Calculated properties

| Formula | Space group | Functional | Remark | Result |
|---|---|---|---|---|
| Ta3MoGa2C2 | P3m1 | r2SCAN | - | ε′(633 nm) 4.6; imaginary part of the dielectric function at 633 nm 15 |
| Mn2TiO4 | P4322 | r2SCAN+U | - | bulk modulus B<sub>0</sub> 156 GPa |
| NiAgF<sub>6</sub> | P2<sub>1</sub>/c | r2SCAN+U | - | net magnetization 0.00 μB per atom |
| TlCa<sub>7</sub>Li<sub>2</sub>N<sub>2</sub> | Cmmm | r2SCAN | - | density of states at the Fermi level with spin-orbit coupling 0.52 per eV per atom |
| PtNdGe<sub>2</sub> | Immm | r2SCAN | 4f levels left out | computed fundamental gap including spin–orbit effects 0.00 eV |
| GaAg<sub>3</sub>Sr<sub>2</sub>Ge<sub>4</sub> | P-4m2 | r2SCAN | - | CIELAB lightness L* 77; a* (CIELAB colour) -3; b* coordinate in CIELAB colour space 1; CIELAB chroma C* 3 |
| MoNb<sub>2</sub>Zr | P4/mmm | r2SCAN | - | interband contribution to ε<sub>2</sub> at 0.5 eV 102; interband contribution to ε<sub>2</sub> at 0.75 eV 45; interband contribution to ε<sub>2</sub> at 1 eV 30; interband contribution to ε<sub>2</sub> at 1.25 eV 29; interband contribution to ε<sub>2</sub> at 1.5 eV 32; interband contribution to ε<sub>2</sub> at 2 eV 28 |
| GaIn<sub>2</sub> | I4/mcm | r2SCAN | - | number of 4p electrons per gallium atom in filled states 2.0; normalized first moment of the occupied Ga 4p projected density of states about E<sub>F</sub> -3.95 eV |
| KSrLaBr6 | P-31c | r2SCAN+rVV10 | - | n-type DOS effective mass 40 mₑ; conduction band effective density of states N<sub>c</sub> at 300 K 6.4e+21 cm^-3; splitting between the lowest and second-lowest conduction bands 0.00 eV; effective mass of holes 3.8 mₑ; effective hole mass for density of states calculations 6.2 mₑ; effective valence band density of states (300 K) 3.9e+20 cm^-3 |
| MnNi4Al | C2/m | r2SCAN | - | orbital-resolved DOS at E<sub>F</sub> for Mn 3d (eV⁻¹ per Mn atom) 0.29; orbital-resolved DOS at E<sub>F</sub> for Ni 3d (eV⁻¹ per Ni atom) 0.63; orbital-resolved DOS at E<sub>F</sub> for Al 3p (eV⁻¹ per Al atom) 0.17 |
| Mo<sub>3</sub>MgS<sub>4</sub> | P-1 | r2SCAN | - | stiffness matrix element C<sub>24</sub> 11.3 GPa; stiffness matrix element C<sub>25</sub> 0.3 GPa; stiffness matrix element C<sub>26</sub> -9.9 GPa; stiffness matrix element C<sub>34</sub> -15.0 GPa; stiffness matrix element C<sub>35</sub> 15.5 GPa; stiffness matrix element C<sub>36</sub> -0.3 GPa |
| TiAgKF<sub>6</sub> | P312 | HSE06 | - | computed minimum direct band gap 4.64 eV; computed fundamental gap including spin–orbit effects 4.50 eV; computed SOC-corrected minimum direct gap 4.53 eV |